Computed values

| Formula | Space group | Case | Method | Calculated smallest direct gap [eV] |
|---|---|---|---|---|
| MgHgTe2 | Pmn21 | at 3 GPa | hybrid DFT (HSE06) | 1.562 |
| NaScO<sub>2</sub> | P6<sub>3</sub>/mmc, #194 | - | hybrid DFT (HSE06) | 6.186 |
| ZrPtSn | F-43m | -1.5% uniaxial strain along [001] | BEEF-vdW | 1.478 |
| CuBSSe | I2<sub>1</sub>2<sub>1</sub>2<sub>1</sub>, #24 | - | r²SCAN+D4 | 1.825 |